## V2O3 (C2/c)
Boltzmann equation in the hybrid HSE06 results
off-diagonal share of the phonon thermal conductivity at 300 K calculated with HSE06: 1.65 %
average frequency-normalised phonon broadening at 300 K at the HSE06 level: 1.0 %

## Cu2SrO2 (I4_1/amd, tetragonal)
Boltzmann equation in the hybrid HSE06 results
off-diagonal share of the phonon thermal conductivity at 300 K calculated with HSE06: 15.46 %
anisotropy factor κ_lat(max)/κ_lat(min) at T = 300 K from the BTE with the HSE06 hybrid functional: 1.10
LTC in the most thermally resistive direction at 300 K from the phonon Boltzmann equation at the HSE06 level: 2.21 W/mK
average frequency-normalised phonon broadening at 300 K at the HSE06 level: 7.6 %
direction-averaged lattice thermal conductivity κ_lat at 300 K from the HSE06 phonon BTE: 2.29 W/mK